DFT results

We ran DFT (LDA) on a (11-20) slab of wurtzite ZnO (8.2 Å slab) (remark: doubtful: it includes the strain energy of another functional's geometry) and found that its surface energy is 1.14 J m-2.